- hexagonal Laves phase ScOs₂: DFT (r2SCAN) V/N 16.5 Å3/atom
- CoTaTe₂ [#14]: r²SCAN+rVV10 enthalpy of formation -0.30 eV atom⁻¹
- CuNbO₃(111̄) slab [#12]: r²SCAN+rVV10 surface energy 0.89 J/m²
- NdScSb(001) slab [#139]: DFT (r2SCAN) surface energy 0.75 J/m²
- Ag₂TeO₃ [#14]: derived from HSE06, and from the study of self-trapping (r²SCAN, with the carrier's self-interaction removed), with any spin-orbit correction calculated Eg (incl. any SOC shift) − small electron polaron level depth 1.95 eV
- AgMgCl₃ [#148]: r²SCAN+rVV10 modulus of rigidity (G) 10 GPa, Young's modulus 27 GPa
- HfNb₃C₄ [#221]: DFT (LDA) calculated electronic band gap 0.00 eV
- anorpiment (As₂S₃), P substitutional on S: r²SCAN+rVV10, against HSE06's band edges ionisation energy of the defect's deepest level with respect to the closer band edge 1.28 eV, donor depth below Ec 1.84 eV, acceptor ionisation energy (EA − EV) 1.35 eV, classical carrier capture barrier ΔEb 0.82 eV, E_peak of the acceptor emission 1.03 eV